Simulation summary

Crystal & Space group & Case & Method & Remark & Result \\
\hline
a-GaZnO (Ga:Zn = 2:1) & - & O atom (bonded to 2 Ga and 1 Zn; 3.36 Å from the defect) at interstitial H (charge -1; as H on metal; nearest metals Ga at 1.7 Å, Ga at 1.8 Å, Zn at 2.7 Å, Zn at 3.0 Å and Ga at 3.1 Å) & LAK on r²SCAN geometries & such values missed their lab check; a learned potential made the glass; usually not the lowest form at this charge & ¹⁷O quadrupolar coupling constant C_Q 5.46 MHz \\
alpha-quartz SiO2 & P3221 & Hf on Si's site next to S on O's site, charge -1, spin 1/2, about C1 symmetry, nucleus: S with 1 Si at 2.06 Å and 1 Hf at 2.42 Å, part of the defect, 2.42 Å from the atom with the most spin & r²SCAN on HSE06 geometries & this charge is never the stable one & C$_Q$(³³S) -14.1 MHz; net unpaired spin inside the atomic Voronoi polyhedron 0.117 electrons \\